Calculated properties

| Crystal | Symmetry | Case | Method | Remark | Result |
|---|---|---|---|---|---|
| dinickel silicide (Ni2Si) | P-62m, no. 189 | (0001) slab, no spin | DFT-r2SCAN | - | surface energy σ 2.07 J/m^2 |
| Cu2Ba2S3 | C2/m, no. 12 | - | MPB, on r2SCAN with the gap of HSE06 | - | minimum pitch between two waveguides at 1550 nm 1677 nm |
| Al3Cu2Tb | P6/mmm, no. 191 | - | r2SCAN, from the optical spectrum | - | ħω_p (Drude) 4.50 eV |
| Sr5P8 | C2/m, no. 12 | - | Boltzmann equation in r2SCAN | - | Wigner coherence term as a fraction of the total lattice thermal conductivity at 600 K (r2SCAN, Boltzmann transport) 15.91 %; κph anisotropy ratio (max/min, 600 K, r2SCAN-BTE) 1.08; smallest eigenvalue of the κL tensor at 600 K (r2SCAN-BTE) 1.15 W/m-K; average relative linewidth ⟨Γ/ω⟩ at 600 K from the r2SCAN phonon Boltzmann equation 4.14 %; r2SCAN direction-averaged lattice thermal conductivity κL at 600 K 1.2 W/m-K |
| Sr2YTaO6 | I4/m | - | DFT-r2SCAN | - | density ρ 6.36 g/cm^3; E_compound − E_competing phases 16 meV per atom; cohesive energy per atom 6.73 eV atom⁻¹ |
| RhCd2Pb | Fm-3m | - | r2SCAN, with independent particles | - | k_film(193 nm) 2.02; film n at 193 nm 0.66 |
| Rh3Ru5 | Pmm2, no. 25 | - | r2SCAN+rVV10 | - | calculated E_gap 0.00 eV |
| CoYGe2 | Cmcm, no. 63 | - | DFT-r2SCAN | - | highest Γ-point phonon frequency without LO–TO splitting 321 1/cm; minimum optical vibrational frequency 45 1/cm; frequency ω for in-phase motion of yttrium and its periodic copies 127.2 1/cm |
| Ru2Si | Pnma, no. 62 | - | DFT-r2SCAN | - | r2SCAN London penetration depth λL in the clean limit, including any SOC correction 65 nm; clean-limit coherence length (r2SCAN, with any SOC correction) 350 nm; product λ⟨ω²⟩ of EPC constant and mean square phonon frequency in r2SCAN, with any SOC correction 245 meV²; Allen-Dynes logarithmic average frequency ωln (r2SCAN, any SOC correction included) 19.4 meV |
| BeNaAs | P63/mmc, no. 194 | - | MPB, on r2SCAN with the gap of HSE06 | - | minimum pitch between two waveguides at 1550 nm 1349 nm |
| ZrAsTe | Immm, no. 71 | - | DFT-r2SCAN | - | enthalpy of formation -1.02 eV atom⁻¹ |
| Nb4Ba3O12 | Im-3m, no. 229 | - | DFT-HSE06 | - | calculated E_gap 0.00 eV |
| Na2EuGeS4 | I-42m | (110) surface | DFT-r2SCAN | may be polar | surface energy σ 0.65 J/m^2 |
| Sb4P3S | Pm | - | r2SCAN, intrinsic part, bands filled at 300 K | - | r2SCAN spin Hall conductivity with spin polarization parallel to the spin current 305 ħ/e S/cm; σSH (r2SCAN) 174 ħ/e S/cm |
| Sr4LaO10B3 | Cm, no. 8 | - | Boltzmann equation in r2SCAN | - | Wigner coherence term as a fraction of the total lattice thermal conductivity at 300 K (r2SCAN, Boltzmann transport) 32.00 %; maximum-to-minimum directional phonon thermal conductivity ratio at 300 K from the r²SCAN functional 1.33; lowest directional κL at 300 K (r2SCAN) 1.03 W/m-K; mode-averaged phonon linewidth normalized by frequency at 300 K with the r2SCAN meta-GGA 5.6 %; isotropic average of the lattice thermal conductivity tensor at 300 K (Boltzmann transport, r2SCAN meta-GGA) 1.17 W/m-K |
| Nb4SrK3O12 | Im-3m, no. 229 | - | r2SCAN, from the Fermi surface | - | ⟨ωp⟩ 2.94 eV |